## Pd2AuCuSn4, (10-10) film, about 11 Å thick, with Pb for the outermost Sn
optPBE-vdW results
density of states N(E) averaged over approximately E_F ± 0.2 eV: 0.490 states/eV per atom

## (10-10) hexagonal AlSc2Zn3 surface in P63/mmc, 9.1 Å thick
GGA-PBEsol results
density of states N(E) averaged over approximately E_F ± 0.2 eV: 1.002 states/eV per atom

## (11-20) hexagonal AsC2PTi4 surface in P-6m2, 7.8 Å thick
HSE results
density of states N(E) averaged over approximately E_F ± 0.2 eV: 0.283 states/eV per atom

## CoCu8 in I4/mmm, (001) surface, 3.6 Å film
r²SCAN results
remark: doubtful
density of states N(E) averaged over approximately E_F ± 0.2 eV: 0.396 states/eV per atom

## Hf2S3 in R-3, (11-20) surface, 6.1 Å film
r²SCAN results
density of states N(E) averaged over approximately E_F ± 0.2 eV: 0.510 states/eV per atom

## (100) orthorhombic IrNb surface in Pmma, 6.8 Å thick
HSE results
density of states N(E) averaged over approximately E_F ± 0.2 eV: 0.887 states/eV per atom

## (0001) trigonal In2Pd2Sc surface in P-3m1, 10.9 Å thick
BEEF-vdW results
density of states N(E) averaged over approximately E_F ± 0.2 eV: 0.400 states/eV per atom

## (11-20) rhombohedral Al4NiPtRu2 surface in R-3m, 6.3 Å thick
HSE03 results
density of states N(E) averaged over approximately E_F ± 0.2 eV: 0.406 states/eV per atom

## (110) monoclinic CGe4 surface in C2/m, 10.8 Å thick
GGA-PBEsol results
density of states N(E) averaged over approximately E_F ± 0.2 eV: 0.186 states/eV per atom

## MnRhTe, (110) film, about 11 Å thick (on the ordered crystal's own axes), with Cd for the outermost Mn
vdW-DF2 results
density of states N(E) averaged over approximately E_F ± 0.2 eV: 0.527 states/eV per atom
DOS spin polarization near E_F: 58.69 %
largest on-site spin moment: 3.537 μB

## Ca2Ir2In, (100) film, about 10 Å thick (on the ordered crystal's own axes), with Sr for the outermost Ca
GAM results
density of states N(E) averaged over approximately E_F ± 0.2 eV: 0.542 states/eV per atom

## (100) tetragonal Ge2Hf2Pd surface in P4/mbm, 6.5 Å thick
mBEEF results
density of states N(E) averaged over approximately E_F ± 0.2 eV: 0.426 states/eV per atom